{"compound": "HZO", "space_group": "Pc", "system": "Ta_Hf, net spin moment: 1 μB for charge 0, 2 μB for charge -1", "method": "HISS", "remark": "such values missed their lab check", "reorganisation energy λ for q = 0, starting at the q = -1 equilibrium geometry [eV]": 0.95, "Huang–Rhys factor S for relaxation in charge state 0 from the geometry of charge state -1": 16, "energy of the effective phonon mode at charge 0, 1D configuration coordinate for the 0/-1 transition [meV]": 55, "reorganisation energy λ for q = -1, starting at the q = 0 equilibrium geometry [eV]": 0.87, "Huang–Rhys factor S for relaxation in charge state -1 from the geometry of charge state 0": 15, "energy of the effective phonon mode at charge -1, 1D configuration coordinate for the 0/-1 transition [meV]": 52}